First-principles data

Compound & Space group & System & Functional & Remark & Result \\
\hline
a-SiO$_2$ with a surface OH coverage of 4.1 per nm² & - & reaction O-H* + Ru(EtCp)2 → O-Ru(EtCp)* + EtCpH (Ru(EtCp)2 = bis(ethylcyclopentadienyl)ruthenium) at a full inhibitor layer of CF3COOH (bound by CF3COOH + OH* → C2O2F3* + H2O; 3.4 per nm²), in-plane cell area 1.45 nm² & HSE06-D3(BJ)//r2SCAN+rVV10 & not checked against measurements; a higher saddle may lie on the way; from a constrained structure, not a true saddle; one patch of a glass that a learned potential made; the slab has a lower form & transition-state energy (relative to the separated reactants) 3.37 eV \\
hydrogen interstitial (H_i) in a-In-Ga-Zn-O with In:Ga:Zn = 3:2:1 & - & 174-atom model no. 2 & HISS & a learned potential made the glass; the activation energy is too high, to judge by measurements & long-range migration barrier from the deepest site (charge +1) 1.12 eV \\
tetragonal TaAs & I4$_1$md & isolated [110] nanowire with a diameter of 0.95 nm, made, 20 atoms/cell, cell formula Ta$_{10}$As$_{10}$ & r2SCAN & not checked against measurements; partly reconstructed from the ideal cut & excess energy over the bulk crystal (0 K) 0.674 eV/atom; excess energy per nominal surface area (0 K) 1.48 J/m² \\
MoO(acac)2(OH) adsorbed on Mo(321) & - & acac: acetylacetonate & r2SCAN+rVV10//rev-vdW-DF2 & the same calculation in rev-vdW-DF2 missed its lab check & formation energy (against Mo(s), CH4(g), H2O(g) and H2(g)) 3.12 eV \\
amorphous InGaZnO4 (cooled at 3 K/ps) & - & O atom (bonded to 1 Ga and 3 Zn; 2.63 Å from the defect) at interstitial H (charge -1; as H on metal; nearest metals Ga at 1.6 Å, Zn at 2.0 Å, Ga at 2.7 Å, Ga at 2.8 Å and Zn at 3.0 Å) & r2SCAN & not checked against measurements; a learned potential made the glass; usually not the lowest form at this charge; without the cell's charged background, about 0.2 eV higher per unit of positive charge; with the core hole its sign may differ & initial-state O 1s binding-energy shift (relative to its element's mean in the defect-free film) 0.35 eV; initial-state O 1s binding-energy shift (relative to the same atom without the defect) -0.36 eV \\
3-layer stack of GaS in AbbA CaaC AccA stacking & - & bottom-up stacking notation, uppercase anions & HSE06 on r2SCAN+rVV10 geometries & not checked against measurements & share of the conduction band minimum on layer 2 from the bottom 53 %; share of the conduction band minimum on layer 3 from the bottom 31 % \\
Si$_2$Cl$_6$ adsorbed on the hydroxylated monoclinic ZrO$_2$ ($\bar{1}$11) surface (4.5 bridging OH/nm²) & - & non-dissociative adsorption, θ = 0.75 nm⁻² & HSE06-D3//r2SCAN+rVV10 & not checked against measurements; partly dissociated, with a bond stretched by over 18%; a bond of the surface opens & adsorption energy (negative if bound) -3.01 eV \\
HfZrO4 & Pc & vacancy of Zr next to interstitial H, an ordered alloy, in its lowest form at each charge & HSE06 & not checked against measurements & relaxation volume (charge -3, Fermi level at the valence band top) 7.0 Å³; relaxation volume (charge -3, Fermi level at the conduction band bottom) 1.8 Å³; slope of the formation energy with tensile biaxial strain in the (001) plane (charge -3, Fermi level at the valence band top) -67 meV/%; slope of the formation energy with tensile strain under uniaxial stress along [100] (charge -3, Fermi level at the valence band top) 30 meV/% \\
the Σ17 (530)[001] symmetric tilt grain boundary in rock-salt TiN & - & - & r2SCAN & - & shortest N-N distance 2.65 Å; shortest N-Ti distance 1.96 Å; shortest Ti-Ti distance 2.74 Å \\
otherwise hydrogen-terminated Si(110) surface & - & reaction GeH3* + H* → GeH2* + H2(g) (elimination from an adsorbed fragment; the group's H leaves with the other site's H) at two bonded surface atoms (Ge-GeH3 and Ge-H), in-plane supercell area 1.25 nm² & transition-state theory on HSE06-D3(BJ)//r2SCAN+rVV10 & not checked against measurements; may be too high, as the path was followed without spin & log10 of the rate constant of crossing the barrier in s⁻¹ (400 °C) -1.5; log10 of the rate constant of crossing the barrier in s⁻¹ (600 °C) 1.9; log10 of the rate constant of crossing the barrier in s⁻¹ (800 °C) 4.0; log10 of the rate constant of crossing the barrier in s⁻¹ (1000 °C) 5.5 \\
ferroelectric NbLiO$_3$ & - & tantalum atom occupying a lithium lattice site, chemical potentials referenced to the elemental phases & HSE06 & a hybrid suits this metal reservoir poorly; not checked against measurements & formation energy with Fermi level in mid gap -4.31 eV; most stable charge with Fermi level in mid gap 4 e; formation energy with Fermi level at valence band top (charge +4) -14.77 eV; formation energy with Fermi level at valence band top (charge +3) -10.64 eV; formation energy with Fermi level at valence band top (charge +2) -6.09 eV \\
cubic Ru & Fm$\bar{3}$m & Y substituting for Ru at the (111) coherent twin boundary & r2SCAN & this method missed its lab check; the reference site may not be converged & change in the fault energy per 1% of sites (estimated for a dilute random solution) 8.0 mJ/m² \\